DFT results

Calculations on I4/mmm Pt<sub>2</sub>Si (100)/I4/mmm Ba<sub>2</sub>PbO<sub>4</sub> (001) with r2SCAN+rVV10 (remark: this method failed a lab check: work of separation) yield a work of separation of 1.17 J/m².